First-principles data

* reaction of WO(NH2)Cl3 with NH3 to form WO(NH2)2Cl2 and HCl in the gas phase: ωB97X-D3(BJ) W-N distance (new bond in the first product) 1.92 Å, W-N Mayer bond order (new bond in the first product) 1.27, Hirshfeld charge on the W in the first product 0.72 e, H-Cl distance (new bond in the second product) 1.28 Å, H-Cl Mayer bond order (new bond in the second product) 0.99
* gas-phase ligand exchange between WCl6 and Al(N(CH3)2)3 to form W(N(CH3)2)Cl5 and Al(N(CH3)2)2Cl: ωB97X-D3(BJ) W-N distance (new bond in the first product) 1.92 Å, W-N Mayer bond order (new bond in the first product) 1.31, Hirshfeld charge on the W in the first product 0.58 e, Al-Cl distance (new bond in the second product) 2.10 Å, Al-Cl Mayer bond order (new bond in the second product) 1.13, Hirshfeld charge on the Al in the second product 0.57 e